Computed values

r2SCAN+rVV10 predicts that CaFI on SiH has an E$_{bind}$ of 7.10 meV Å⁻², an interface spacing of 2.91 angstrom and an interlayer dipole step of -0.0271 eV. r2SCAN+rVV10 gives an antimonene/PtS$_2$ heterobilayer an E$_{bind}$ of 13.2 meV Å⁻², an interface spacing of 3.53 angstrom and an interlayer dipole step of -0.196 eV. r2SCAN+rVV10 gives a MoSeS/Bi$_2$Te$_3$ heterobilayer an E$_{bind}$ of 15.4 meV Å⁻², an interface spacing of 3.48 angstrom and an interlayer dipole step of 0.0972 eV. r2SCAN+rVV10 gives HfSSe on WTe2 (remark: unreliable, as it has next to no gap) an E$_{bind}$ of 15.8 meV Å⁻², an interface spacing of 3.66 angstrom and an interlayer dipole step of 0.156 eV. r2SCAN+rVV10 predicts that BN on GeS has an E$_{bind}$ of 16.0 meV Å⁻², an interface spacing of 3.39 angstrom and an interlayer dipole step of -0.248 eV. r2SCAN+rVV10 gives PtSeTe on HfNCl an E$_{bind}$ of 12.7 meV Å⁻², an interface spacing of 3.68 angstrom and an interlayer dipole step of 0.0999 eV. r2SCAN+rVV10 gives a GeI$_2$/PbFI heterobilayer an E$_{bind}$ of 9.66 meV Å⁻², an interface spacing of 3.79 angstrom and an interlayer dipole step of 0.00604 eV. r2SCAN+rVV10 predicts that a MoSi$_2$N$_4$/Bi$_2$Se$_3$ heterobilayer has an E$_{bind}$ of 15.9 meV Å⁻², an interface spacing of 3.37 angstrom and an interlayer dipole step of -0.124 eV. r2SCAN+rVV10 predicts that a BiOCl/Sb$_2$Te$_3$ heterobilayer has an E$_{bind}$ of 12.3 meV Å⁻², an interface spacing of 3.46 angstrom and an interlayer dipole step of -0.0319 eV. r2SCAN+rVV10 gives a GeI$_2$/Bi$_2$Te$_3$ heterobilayer an E$_{bind}$ of 11.4 meV Å⁻², an interface spacing of 3.71 angstrom and an interlayer dipole step of -0.0677 eV. r2SCAN+rVV10 gives a CaI$_2$/WSe$_2$ heterobilayer an E$_{bind}$ of 11.3 meV Å⁻², an interface spacing of 3.69 angstrom and an interlayer dipole step of -0.0746 eV. r2SCAN+rVV10 predicts that a PtSSe/WSe$_2$ heterobilayer has an E$_{bind}$ of 16.1 meV Å⁻², an interface spacing of 3.56 angstrom and an interlayer dipole step of 0.0674 eV. r2SCAN+rVV10 gives a MoTeSe/PtSSe heterobilayer an E$_{bind}$ of 16.1 meV Å⁻², an interface spacing of 3.48 angstrom and an interlayer dipole step of 0.0302 eV. r2SCAN+rVV10 predicts that PtTeS on In2Se3-tet (remark: unreliable, as it has next to no gap) has an E$_{bind}$ of 14.2 meV Å⁻², an interface spacing of 3.27 angstrom and an interlayer dipole step of 0.277 eV. r2SCAN+rVV10 gives an antimonene/InSe heterobilayer an E$_{bind}$ of 11.4 meV Å⁻², an interface spacing of 3.71 angstrom and an interlayer dipole step of -0.0779 eV. r2SCAN+rVV10 predicts that a BiITe/MgAl$_2$Se$_4$ heterobilayer has an E$_{bind}$ of 11.1 meV Å⁻², an interface spacing of 3.70 angstrom and an interlayer dipole step of 0.0741 eV.